First-principles data

crystal; space group; functional; result
Ca3Sn4Zn2; C2/m; r2SCAN meta-GGA; "absorptive part of the interband relative permittivity at 3 eV 21; absorptive part of the interband relative permittivity at 5 eV 5.8"
CuGaMnPd; F-43m; r2SCAN meta-GGA; "absorptive part of the interband relative permittivity at 3 eV 9.2; absorptive part of the interband relative permittivity at 5 eV 8.3"
Ca2RhSi3; Fmmm; r2SCAN meta-GGA; "absorptive part of the interband relative permittivity at 0.5 eV 49; absorptive part of the interband relative permittivity at 0.75 eV 45; absorptive part of the interband relative permittivity at 1 eV 23; absorptive part of the interband relative permittivity at 1.25 eV 12; absorptive part of the interband relative permittivity at 1.5 eV 10; absorptive part of the interband relative permittivity at 2 eV 11"
Ca2Ga2LaNi4; C2/m; r2SCAN meta-GGA; "absorptive part of the interband relative permittivity at 3 eV 9.1; absorptive part of the interband relative permittivity at 5 eV 4.8"
AgRh2Zn3; P4/mmm; r2SCAN meta-GGA; "absorptive part of the interband relative permittivity at 0.5 eV 30; absorptive part of the interband relative permittivity at 0.75 eV 27; absorptive part of the interband relative permittivity at 1 eV 27; absorptive part of the interband relative permittivity at 1.25 eV 25; absorptive part of the interband relative permittivity at 1.5 eV 21; absorptive part of the interband relative permittivity at 2 eV 20"
TbGa; Cmcm; r2SCAN meta-GGA; "absorptive part of the interband relative permittivity at 0.5 eV 28; absorptive part of the interband relative permittivity at 0.75 eV 28; absorptive part of the interband relative permittivity at 1 eV 23; absorptive part of the interband relative permittivity at 1.25 eV 19; absorptive part of the interband relative permittivity at 1.5 eV 17; absorptive part of the interband relative permittivity at 2 eV 15"
Nb5OPt3; P63/mcm; r2SCAN meta-GGA; "absorptive part of the interband relative permittivity at 3 eV 21; absorptive part of the interband relative permittivity at 5 eV 11"
CuSi4Zr4; C2/m; r2SCAN meta-GGA; "absorptive part of the interband relative permittivity at 3 eV 13; absorptive part of the interband relative permittivity at 5 eV 12"
Y2Ru3Ga; P63/mmc; r2SCAN meta-GGA; "absorptive part of the interband relative permittivity at 3 eV 17; absorptive part of the interband relative permittivity at 5 eV 7.0"
YbAl3; Pm-3m; r2SCAN meta-GGA; "absorptive part of the interband relative permittivity at 3 eV 18; absorptive part of the interband relative permittivity at 5 eV 6.6"
S12TeY6; R-3; r2SCAN meta-GGA; "absorptive part of the interband relative permittivity at 3 eV 4.1; absorptive part of the interband relative permittivity at 5 eV 7.1"
BIrMgPd2; P4/mmm; r2SCAN meta-GGA; "absorptive part of the interband relative permittivity at 3 eV 11; absorptive part of the interband relative permittivity at 5 eV 4.6"
NbPd14Sb; P4/mmm; r2SCAN meta-GGA; "absorptive part of the interband relative permittivity at 0.5 eV 109; absorptive part of the interband relative permittivity at 0.75 eV 67; absorptive part of the interband relative permittivity at 1 eV 51; absorptive part of the interband relative permittivity at 1.25 eV 45; absorptive part of the interband relative permittivity at 1.5 eV 42; absorptive part of the interband relative permittivity at 2 eV 29"
YAsSe; P4/nmm; r2SCAN meta-GGA; "absorptive part of the interband relative permittivity at 0.5 eV 5.4; absorptive part of the interband relative permittivity at 0.75 eV 10; absorptive part of the interband relative permittivity at 1 eV 14; absorptive part of the interband relative permittivity at 1.25 eV 13; absorptive part of the interband relative permittivity at 1.5 eV 6.3; absorptive part of the interband relative permittivity at 2 eV 4.1"
CaLa2Pd2; P4/mbm; r2SCAN meta-GGA; "absorptive part of the interband relative permittivity at 0.5 eV 59; absorptive part of the interband relative permittivity at 0.75 eV 45; absorptive part of the interband relative permittivity at 1 eV 39; absorptive part of the interband relative permittivity at 1.25 eV 27; absorptive part of the interband relative permittivity at 1.5 eV 18; absorptive part of the interband relative permittivity at 2 eV 15"
Ac4Ir2Se; R-3m; r2SCAN+rVV10; "absorptive part of the interband relative permittivity at 0.5 eV 81; absorptive part of the interband relative permittivity at 0.75 eV 39; absorptive part of the interband relative permittivity at 1 eV 25; absorptive part of the interband relative permittivity at 1.25 eV 22; absorptive part of the interband relative permittivity at 1.5 eV 22; absorptive part of the interband relative permittivity at 2 eV 10"
IrSe2Zr6; P-62m; r2SCAN meta-GGA; "absorptive part of the interband relative permittivity at 0.5 eV 66; absorptive part of the interband relative permittivity at 0.75 eV 63; absorptive part of the interband relative permittivity at 1 eV 47; absorptive part of the interband relative permittivity at 1.25 eV 31; absorptive part of the interband relative permittivity at 1.5 eV 35; absorptive part of the interband relative permittivity at 2 eV 26"
Co2Sn3; P63/mmc; r2SCAN meta-GGA; "absorptive part of the interband relative permittivity at 3 eV 19; absorptive part of the interband relative permittivity at 5 eV 9.9"
ScB12; Fm-3m; r2SCAN meta-GGA; "absorptive part of the interband relative permittivity at 0.5 eV 6.7; absorptive part of the interband relative permittivity at 0.75 eV 7.0; absorptive part of the interband relative permittivity at 1 eV 5.3; absorptive part of the interband relative permittivity at 1.25 eV 2.2; absorptive part of the interband relative permittivity at 1.5 eV 1.1; absorptive part of the interband relative permittivity at 2 eV 6.1"
VNi2Pt2; C2/m; r2SCAN meta-GGA; "absorptive part of the interband relative permittivity at 0.5 eV 88; absorptive part of the interband relative permittivity at 0.75 eV 57; absorptive part of the interband relative permittivity at 1 eV 52; absorptive part of the interband relative permittivity at 1.25 eV 60; absorptive part of the interband relative permittivity at 1.5 eV 58; absorptive part of the interband relative permittivity at 2 eV 39"
STeZr; P63mc; r2SCAN+rVV10; "absorptive part of the interband relative permittivity at 0.5 eV 1.8; absorptive part of the interband relative permittivity at 0.75 eV 9.3; absorptive part of the interband relative permittivity at 1 eV 8.3; absorptive part of the interband relative permittivity at 1.25 eV 9.1; absorptive part of the interband relative permittivity at 1.5 eV 23; absorptive part of the interband relative permittivity at 2 eV 8.6"
MgAg8Au2; C2/m; r2SCAN meta-GGA; "absorptive part of the interband relative permittivity at 0.5 eV 118; absorptive part of the interband relative permittivity at 0.75 eV 39; absorptive part of the interband relative permittivity at 1 eV 15; absorptive part of the interband relative permittivity at 1.25 eV 7.3; absorptive part of the interband relative permittivity at 1.5 eV 4.2; absorptive part of the interband relative permittivity at 2 eV 1.9"
GaLa3Ru3; Cmcm; r2SCAN meta-GGA; "absorptive part of the interband relative permittivity at 3 eV 17; absorptive part of the interband relative permittivity at 5 eV 7.3"
Ag4MgSc5; P4/mmm; r2SCAN meta-GGA; "absorptive part of the interband relative permittivity at 3 eV 7.4; absorptive part of the interband relative permittivity at 5 eV 5.8"